Computed values

rVV10 gives Mn$_{3}$VTe$_{8}$ (space group R-3m, No. 166) an E$_{f}$ of -0.18 eV atom⁻¹.
r²SCAN+rVV10 predicts that a two-dimensional structure of Hf$_{5}$S$_{6}$Se$_{4}$ (space group C2/m, No. 12) (2 layers) (remark: doubtful) has an electron effective mass of 0.66 m0.
PBEsol gives a (110) slab of Fe$_{4}$VTi$_{3}$ (space group P4/mmm, No. 123) (6.1 Å film) a surface energy σ of 2.79 J/m².
HSEsol predicts that a neutral vacancy on the Nb sublattice in CoNbP (space group P31m, No. 157) (27-atom cell) has a density of states N(E) averaged over approximately E$_{F}$ ± 0.4 eV of 0.444 states/eV per atom.
PET-OMat-S (machine-learned potential) predicts that Cu$_{2}$Ir (space group P-3m1, No. 164) has a V/N of 13.0 Å3/atom.
HSE06 predicts that a (100) thin film of Al$_{8}$Ru (about 13 Å thick ({110} on the underlying cubic axes), with Ti for the outermost Al) has a computed energy band gap of 0.00 eV.
HISS predicts that a (101) slab of Ru$_{2}$WTa$_{3}$ (space group P4/mmm, No. 123) (12.0 Å film) has a computed energy band gap of 0.00 eV.
PBEsol gives a (11-20) slab of ZnAgMgSr (space group R3m, No. 160) (4.7 Å film) a surface energy σ of 0.74 J/m².
MGGAC predicts that the (010) surface of Ga2AlAsSe3 (space group Cm) (5.8 Å film) (remark: doubtful: the cell's symmetry or starting geometry may have kept it from a lower structure) has a valence band maximum below the vacuum level of 5.55 eV.
GW (G0W0 from r²SCAN) gives a neutral S-on-Te antisite defect (site 1 of 3) in Cd$_{6}$STe$_{5}$ (space group C222, No. 21) (24-atom cell) a computed largest spacing between adjacent energy levels near the Fermi level of 1.137 eV and a computed energy of the lowest unoccupied state relative to the highest occupied state of 1.137 eV.
r2SCAN predicts that a B-on-C substitution (site 6 of 8) in Si$_{3}$C$_{4}$ (space group Imm2, No. 44) (6.25% B) has a density of states N(E) averaged over approximately E$_{F}$ ± 0.4 eV of 0.034 states/eV per atom.
HSE03 predicts that a (001) slab of FeZr$_{2}$Sc (space group Pnma, No. 62) (8.5 Å film) has a vacuum work function of 3.51 eV.
HSE06 gives VAu (space group P21/m) a density of states N(E) averaged over approximately E$_{F}$ ± 0.2 eV of 0.591 states/eV per atom and an average v$_{F}$ of 4.758 10⁵ m/s.
r2SCAN predicts that rutile IrO$_{2}$ has a density of states N(E) averaged over approximately E$_{F}$ ± 0.4 eV of 0.476 states/eV per atom.
MACE-MPA-0 (machine-learned potential) gives a S-on-Br substitution in CuLi$_{4}$NBr$_{2}$ (space group Immm, No. 71) (1 in 10) an energy of substitution of 0.22 eV.
r2SCAN gives a (11-20) slab of PbHf$_{2}$C MAX phase (8.3 Å film) an average nearest-neighbor distance ⟨d$_{NN}$⟩ of 2.414 Å, a slab thickness between the outermost nuclei of 7.095 Å and a minimum interatomic distance of 2.155 Å.
optB88-vdW gives GaV$_{2}$C MAX phase a density of states N(E) averaged over approximately E$_{F}$ ± 0.4 eV of 0.593 states/eV per atom.
HSE06 gives a (010) slab of SnCsF$_{2}$Br (space group Cm, No. 8) (3.6 Å film) a valence band maximum below the vacuum level of 6.08 eV.
HSE06 gives Sn$_{2}$Pd$_{4}$Mg (space group R-3m, No. 166) a density of states N(E) averaged over approximately E$_{F}$ ± 0.4 eV of 0.376 states/eV per atom.
PBEsol predicts that GeSi$_{3}$C (space group R-3m, No. 166) has a minimum optical phonon frequency ω$_{min}$ at the Γ point (imaginary modes negative) of 70.41 cm⁻¹.
r²SCAN+D3(BJ) gives a neutral vacancy on the Sn sublattice (site 2 of 2) in Sn$_{3}$TaSe$_{8}$ (space group P-3m1, No. 164) (36-atom cell) a density of states N(E) averaged over approximately E$_{F}$ ± 0.4 eV of 0.498 states/eV per atom.
HSE06 gives a (110) slab of HgCu$_{2}$GeSe$_{2}$Te$_{2}$ (space group Fmm2, No. 42) (14.9 Å film) (remark: doubtful) an electron affinity of 4.57 eV.
WC predicts that TiZrGeSi$_{3}$ (space group C2, No. 5) has a computed energy band gap of 0.00 eV.
HSE06 gives a S-on-As substitution (next to 1 Al and 3 Ga) in Al$_{5}$GaAs$_{3}$Sb$_{3}$ (space group P3m1, No. 156) (1 in 12) (remark: doubtful: the k-mesh, or the interpolation on it, may be too coarse) a total magnetization of the cell of 0.500 μB and a maximum spin magnetic moment on a single atom of 0.036 μB.
PBEsol predicts that OsCs$_{2}$O$_{2}$Cl$_{4}$ (space group I4/mmm, No. 139) has an electron effective mass of 4.99 m0.
PBEsol gives a W-on-Ag substitution in AgBC$_{4}$N$_{4}$ (space group P-43m, No. 215) (1 in 4) a total magnetization of the cell of 1 μB and a maximum spin magnetic moment on a single atom of 0.156 μB.
PBEsol+DMFT gives Ni$_{5}$Rh$_{4}$Co$_{2}$ (space group P-1, No. 2) a largest persistent d-electron local moment in the paramagnet of 1.064 μB, an instantaneous d-shell moment (maximum over sites) of 1.722 μB and a quasiparticle mass renormalisation of 2.096.
r2SCAN gives a neutral Sn-on-Ni antisite in Y12Ni6Sn (space group Im-3) (38-atom cell) a density of states N(E) averaged over approximately E$_{F}$ ± 0.4 eV of 0.751 states/eV per atom.
r2SCAN predicts that a Zn-on-Al substitution (site 3 of 3) in AlGaAs$_{2}$ (space group P3m1, No. 156) (1 in 9) has a cell length a of 3.991 Å, a c-axis length of 19.81 Å, a mean distance between the dopant and its 4 nearest neighbours of 2.448 Å and a ΔV/V (per-atom volumes) of -0.174 %.
EV93 gives a (11-20) slab of Zn$_{3}$Mg$_{2}$SSe$_{4}$ (space group R3m, No. 160) (8.0 Å film) a valence band maximum below the vacuum level of 5.62 eV.
PBEsol gives a neutral Sb-on-Pd antisite defect (site 2 of 3) in Cu$_{2}$Pd$_{5}$Sb (space group Fmmm, No. 69) (32-atom cell) a density of states N(E) averaged over approximately E$_{F}$ ± 0.4 eV of 0.485 states/eV per atom.
WC gives CoRuTiGe (space group F-43m, No. 216) (remark: doubtful: it includes the strain energy of another functional's geometry) an E$_{f}$ of -0.55 eV atom⁻¹.